DFT results

DFT (PBE) gives an ultrathin sheet of ZrPtS2Se2 (under an in-plane biaxial strain of +0.8%) a mean nearest-neighbour distance of 2.481 Å, a thickness d from the bottommost to the topmost atom of 3.219 Å, a minimum first-shell distance around Zr of 2.463 Å and a longest Zr bond length in the first coordination shell of 2.854 Å.
DFT (PBEsol) predicts that an ultrathin sheet of GeSb2Te4 has a mean nearest-neighbour distance of 2.952 Å, a thickness d from the bottommost to the topmost atom of 10.94 Å, a cell parameter a of 4.193 Å and a Sb-site bond length averaged over the 6 nearest neighbours of 3.060 Å.
DFT (PBEsol) predicts that NiAuIn2 (P2/m) (under biaxial strain of +1.5% in the (100) plane, other dimensions fixed) has a mean nearest-neighbour distance of 2.685 Å, a minimum first-shell distance around In of 2.652 Å and a longest In bond length in the first coordination shell of 2.982 Å.
DFT (PBEsol) gives an ultrathin sheet of Pt3Se4Te2 (under an in-plane biaxial strain of -1%) a mean nearest-neighbour distance of 2.556 Å, a thickness d from the bottommost to the topmost atom of 12.77 Å, a minimum first-shell distance around Te of 2.603 Å and a longest Te bond length in the first coordination shell of 2.624 Å.
DFT (PBE) predicts that PbTiO3 (Amm2) has a mean nearest-neighbour distance of 1.986 Å, a cell parameter a of 3.913 Å, a b-axis length of 5.694 Å, a lattice constant c of 5.852 Å and a Ti-site bond length averaged over the 6 nearest neighbours of 2.030 Å.
DFT (PBE) gives Si2CGe (Pmn21) (under biaxial strain of -2.25% in the (001) plane, other dimensions fixed) a mean nearest-neighbour distance of 2.004 Å, a minimum first-shell distance around C of 1.893 Å and a longest C bond length in the first coordination shell of 1.970 Å.